According to GGA-PBE, the orthorhombic Pd₂GeSi(100) surface (space group Pmn2₁) (3.5-Å-thick slab) has a near-Fermi-level density of states (DOS, window half-width ≈ 0.2 eV) of 0.465 states/eV per atom.
At the rVV10 level, a sheet of 2H-TaS₂ (1L) shows a near-Fermi-level density of states (DOS, window half-width ≈ 0.2 eV) of 0.827 states/eV per atom.
At the GGA-PBE level, the (100) surface plane of monoclinic Ta₅Nb intermetallic (space group P2/m) (5.7-Å-thick slab) shows a near-Fermi-level density of states (DOS, window half-width ≈ 0.2 eV) of 1.122 states/eV per atom.
At the GGA-PBE level, hexagonal PbTi₃ intermetallic (space group P6₃/mmc) shows a near-Fermi-level density of states (DOS, window half-width ≈ 0.2 eV) of 1.067 states/eV per atom.
According to DFT-LDA, a sheet of tetragonal copper tin oxide (CuSnO₂) (space group P4mm) (1L) (remark: doubtful) has a near-Fermi-level density of states (DOS, window half-width ≈ 0.2 eV) of 0.305 states/eV per atom.
At the rev-vdW-DF2 level, a sheet of PbSiCSn (space group Pmm2) (1 layer) shows a near-Fermi-level density of states (DOS, window half-width ≈ 0.2 eV) of 0.247 states/eV per atom.
At the GGA-PBE level, the orthorhombic Hf₂ZrCN₂(010) surface (space group Imm2) (6.8-Å-thick slab) shows a near-Fermi-level density of states (DOS, window half-width ≈ 0.2 eV) of 0.245 states/eV per atom.
According to GGA-PBE, the orthorhombic PdNiGeSi(010) surface (space group Pmc2₁) (11.9-Å-thick slab) has a near-Fermi-level density of states (DOS, window half-width ≈ 0.2 eV) of 0.453 states/eV per atom.